DFT results

indium gallium oxide (amorphous, 1 In per 2 Ga), O atom (bonded to 1 In and 2 Ga; 3.56 Å from the defect) at an O vacancy holding one H (charge +1; as H on metal; the missing O was bonded to 3 Ga; nearest metals Ga at 1.9 Å, Ga at 1.9 Å, Ga at 2.6 Å, In at 3.2 Å and Ga at 3.3 Å) by r²SCAN (remark: not checked against measurements; a learned potential made the glass; without the cell's charged background, about 0.2 eV higher per unit of positive charge; with the core hole its sign may differ) -> O 1s XPS binding energy shift (initial-state approximation) referenced to the mean of all O sites in the defect-free film 0.22 eV, initial-state O 1s core-level shift (CLS) from the same atom's binding energy in the pristine structure -0.08 eV
amorphous In-Ga-Zn oxide (In:Ga:Zn = 1:3:6), O atom (bonded to 1 In and 2 Zn; to 1 In, 1 Ga and 2 Zn without the defect; 3.18 Å from the defect) at interstitial H (charge -1; as H on metal; nearest metals Zn at 1.6 Å, Zn at 1.8 Å, Zn at 2.6 Å, Ga at 2.9 Å and Ga at 3.4 Å) by r²SCAN (remark: not checked against measurements; a learned potential made the glass; usually not the lowest form at this charge; includes a lasting rearrangement of the glass; without the cell's charged background, about 0.2 eV higher per unit of positive charge; with the core hole its sign may differ) -> O 1s XPS binding energy shift (initial-state approximation) referenced to the mean of all O sites in the defect-free film -0.39 eV, initial-state O 1s core-level shift (CLS) from the same atom's binding energy in the pristine structure 0.03 eV
amorphous In-Zn oxide (In:Zn = 1:2), O atom (bonded to 1 In and 2 Zn; to 1 In and 3 Zn without the defect; 2.81 Å from the defect) at an O vacancy holding one H (charge +1; as H on metal; the missing O was bonded to 1 In and 3 Zn; nearest metals Zn at 1.9 Å, Zn at 2.0 Å, In at 2.3 Å, Zn at 2.6 Å and Zn at 3.4 Å) by r²SCAN (remark: not checked against measurements; a learned potential made the glass; without the cell's charged background, about 0.2 eV higher per unit of positive charge; with the core hole its sign may differ) -> O 1s XPS binding energy shift (initial-state approximation) referenced to the mean of all O sites in the defect-free film -0.39 eV, initial-state O 1s core-level shift (CLS) from the same atom's binding energy in the pristine structure -0.03 eV
indium zinc oxide (amorphous, 5 In per 1 Zn), O atom (bonded to 3 In and 1 Zn; 3.15 Å from the defect) at an O vacancy (charge +2; the missing O was bonded to 1 In and 2 Zn; nearest metals In at 2.2 Å, Zn at 2.3 Å, Zn at 2.5 Å, In at 3.2 Å and In at 3.7 Å) by r²SCAN (remark: not checked against measurements; a learned potential made the glass; without the cell's charged background, about 0.2 eV higher per unit of positive charge; with the core hole its sign may differ) -> O 1s XPS binding energy shift (initial-state approximation) referenced to the mean of all O sites in the defect-free film 0.12 eV, initial-state O 1s core-level shift (CLS) from the same atom's binding energy in the pristine structure 0.00 eV
amorphous indium gallium zinc oxide with an atomic ratio of In:Ga:Zn = 1:2:1, O atom (bonded to 3 Ga; 3.77 Å from the defect) at an O vacancy with two H 2.2 and 4.7 Å away (charge +2; as one H on metal and a hydroxyl; the missing O was bonded to 2 In, 1 Ga and 1 Zn; the metals nearest to the vacant site are Zn at 2.0 Å, Ga at 2.1 Å, In at 2.5 Å, In at 2.9 Å and Ga at 3.2 Å) by r²SCAN (remark: not checked against measurements; a learned potential made the glass; without the cell's charged background, about 0.2 eV higher per unit of positive charge; with the core hole its sign may differ) -> O 1s XPS binding energy shift (initial-state approximation) referenced to the mean of all O sites in the defect-free film 0.37 eV, initial-state O 1s core-level shift (CLS) from the same atom's binding energy in the pristine structure 0.06 eV
indium gallium oxide (amorphous, 1 In per 5 Ga), O atom (bonded to 1 In and 2 Ga; 2.80 Å from the defect) at an O vacancy holding one H (charge +1; as H on metal; the missing O was bonded to 3 Ga; nearest metals Ga at 1.9 Å, Ga at 2.1 Å, Ga at 2.4 Å, Ga at 3.4 Å and Ga at 3.6 Å) by r²SCAN (remark: not checked against measurements; a learned potential made the glass; includes a lasting rearrangement of the glass; without the cell's charged background, about 0.2 eV higher per unit of positive charge; with the core hole its sign may differ) -> O 1s XPS binding energy shift (initial-state approximation) referenced to the mean of all O sites in the defect-free film -0.18 eV, initial-state O 1s core-level shift (CLS) from the same atom's binding energy in the pristine structure 0.01 eV
gallium zinc oxide (amorphous, 1 Ga per 1 Zn), O atom (bonded to 1 Ga and 2 Zn; 2.68 Å from the defect) at interstitial H (charge -1; as H on metal; nearest metals Zn at 1.7 Å, Ga at 1.8 Å, Zn at 3.1 Å, Zn at 3.2 Å and Ga at 3.2 Å) by r²SCAN (remark: not checked against measurements; a learned potential made the glass; usually not the lowest form at this charge; without the cell's charged background, about 0.2 eV higher per unit of positive charge; with the core hole its sign may differ) -> O 1s XPS binding energy shift (initial-state approximation) referenced to the mean of all O sites in the defect-free film -0.49 eV, initial-state O 1s core-level shift (CLS) from the same atom's binding energy in the pristine structure -0.10 eV
gallium zinc oxide (amorphous, 2 Ga per 1 Zn), O atom (bonded to 2 Ga and 1 Zn; 3.67 Å from the defect) at an O vacancy (charge +2; the missing O was bonded to 2 Ga and 1 Zn; nearest metals Zn at 2.2 Å, Ga at 2.9 Å, Ga at 3.4 Å, Ga at 3.4 Å and Zn at 3.4 Å) by r²SCAN (remark: not checked against measurements; a learned potential made the glass; includes a lasting rearrangement of the glass; without the cell's charged background, about 0.2 eV higher per unit of positive charge; with the core hole its sign may differ) -> O 1s XPS binding energy shift (initial-state approximation) referenced to the mean of all O sites in the defect-free film -0.49 eV, initial-state O 1s core-level shift (CLS) from the same atom's binding energy in the pristine structure -0.19 eV
amorphous InGaZnO4 of low density (5.53 g/cm³), O atom (bonded to 1 In, 1 Ga and 1 Zn; 2.59 Å from the defect) at an O vacancy holding one H (charge -1; as H on metal; the missing O was bonded to 1 Ga and 2 Zn; nearest metals Zn at 1.2 Å, Zn at 1.8 Å, Ga at 1.9 Å, Zn at 3.3 Å and Ga at 3.8 Å) by r²SCAN (remark: not checked against measurements; a learned potential made the glass; it may ionize in a larger cell; metals trap two of the electrons, and in HSE06 such forms are almost never as stable as charge +1; without the cell's charged background, about 0.2 eV higher per unit of positive charge; with the core hole its sign may differ) -> O 1s XPS binding energy shift (initial-state approximation) referenced to the mean of all O sites in the defect-free film -0.17 eV, initial-state O 1s core-level shift (CLS) from the same atom's binding energy in the pristine structure -0.05 eV
amorphous In-Ga-Zn oxide (In:Ga:Zn = 2:1:1), O atom (bonded to 2 Ga and 1 Zn; to 2 Ga and 2 Zn without the defect; 2.45 Å from the defect) at an O vacancy holding two H (charge +2; as one H on metal and a hydroxyl; the missing O was bonded to 1 In, 2 Ga and 1 Zn; nearest metals Ga at 1.7 Å, Zn at 2.0 Å, In at 2.2 Å, Ga at 2.9 Å and In at 3.8 Å) by r²SCAN (remark: not checked against measurements; a learned potential made the glass; without the cell's charged background, about 0.2 eV higher per unit of positive charge; with the core hole its sign may differ) -> O 1s XPS binding energy shift (initial-state approximation) referenced to the mean of all O sites in the defect-free film 0.47 eV, initial-state O 1s core-level shift (CLS) from the same atom's binding energy in the pristine structure 0.16 eV
indium zinc oxide (amorphous, 1 In per 1 Zn), O atom (bonded to 3 In; to 3 In and 1 Zn without the defect; 2.60 Å from the defect) at an O vacancy (charge 0; the missing O was bonded to 1 In and 2 Zn; nearest metals In at 1.2 Å, Zn at 1.8 Å, Zn at 1.8 Å, In at 3.4 Å and Zn at 3.5 Å) by r²SCAN (remark: not checked against measurements; a learned potential made the glass; with the core hole its sign may differ) -> O 1s XPS binding energy shift (initial-state approximation) referenced to the mean of all O sites in the defect-free film -0.22 eV, initial-state O 1s core-level shift (CLS) from the same atom's binding energy in the pristine structure -0.28 eV
amorphous Ga-Zn oxide (Ga:Zn = 1:2), O atom (bonded to 1 Ga and 3 Zn; 3.51 Å from the defect) at an O vacancy (charge 0; the missing O was bonded to 1 Ga and 2 Zn; nearest metals Ga at 1.5 Å, Zn at 1.5 Å, Zn at 2.1 Å, Ga at 3.2 Å and Zn at 3.4 Å) by r²SCAN (remark: not checked against measurements; a learned potential made the glass; with the core hole its sign may differ) -> O 1s XPS binding energy shift (initial-state approximation) referenced to the mean of all O sites in the defect-free film -0.10 eV, initial-state O 1s core-level shift (CLS) from the same atom's binding energy in the pristine structure -0.03 eV
amorphous Ga2O3, O atom (bonded to 4 Ga; to 3 Ga without the defect; 3.75 Å from the defect) at an O vacancy (charge +2; the missing O was bonded to 3 Ga; nearest metals Ga at 2.2 Å, Ga at 2.5 Å, Ga at 2.5 Å, Ga at 3.0 Å and Ga at 3.6 Å) by r²SCAN (remark: not checked against measurements; a learned potential made the glass; without the cell's charged background, about 0.2 eV higher per unit of positive charge; with the core hole its sign may differ) -> O 1s XPS binding energy shift (initial-state approximation) referenced to the mean of all O sites in the defect-free film 0.50 eV, initial-state O 1s core-level shift (CLS) from the same atom's binding energy in the pristine structure 0.23 eV
gallium zinc oxide (amorphous, 1 Ga per 5 Zn), O atom (bonded to 4 Zn; 2.20 Å from the defect) at interstitial H (charge +1; as a hydroxyl; nearest metals Zn at 2.3 Å, Zn at 2.5 Å, Zn at 2.5 Å, Zn at 2.6 Å and Zn at 2.7 Å) by r²SCAN (remark: not checked against measurements; a learned potential made the glass; without the cell's charged background, about 0.2 eV higher per unit of positive charge; with the core hole its sign may differ) -> O 1s XPS binding energy shift (initial-state approximation) referenced to the mean of all O sites in the defect-free film 0.18 eV, initial-state O 1s core-level shift (CLS) from the same atom's binding energy in the pristine structure 0.17 eV
gallium zinc oxide (amorphous, 5 Ga per 1 Zn), O atom (neighbours Ga at 1.81 Å (which has 4 O), Zn at 1.96 Å (4 O), Zn at 2.13 Å (6 O)), melt-quench model no. 5, without defects by r²SCAN (remark: not checked against measurements; a learned potential made the glass) -> O 1s XPS binding energy shift (initial-state approximation) referenced to the mean of all O sites in the defect-free film -0.40 eV
amorphous indium gallium zinc oxide with an atomic ratio of In:Ga:Zn = 5:1:3, O atom (bonded to 2 In and 2 Zn; 1.72 Å from the defect) at interstitial H (charge -1; as a hydroxyl; nearest metals In at 2.3 Å, Zn at 2.5 Å, In at 2.5 Å, In at 2.7 Å and Zn at 3.0 Å) by r²SCAN (remark: not checked against measurements; a learned potential made the glass; metals trap two of the electrons, and in HSE06 such forms are almost never as stable as charge +1; includes a lasting rearrangement of the glass; without the cell's charged background, about 0.2 eV higher per unit of positive charge; with the core hole its sign may differ) -> O 1s XPS binding energy shift (initial-state approximation) referenced to the mean of all O sites in the defect-free film -0.02 eV, initial-state O 1s core-level shift (CLS) from the same atom's binding energy in the pristine structure 0.00 eV